formula & symmetry & case & functional & remark & result \\
\hline
Br2 H1 Na1 Zn1 & Pmmm & - & HSE06@PBE & - & calculated band gap 2.7 eV \\
vanadium(III) nitride & Fm3̄m & at the lattice parameters of NbN & PBE & doubtful & magnetization M 0.7 μ_B/atom \\
Mg1 P2 S6 Ti1 & - & freestanding sheet & PBE & not the ground state & E_vac − E_CBM 4.4 eV \\
Zn2SeTe & R3m & - & Stillinger-Weber (force field) & - & volume per atom 26 Å3/atom \\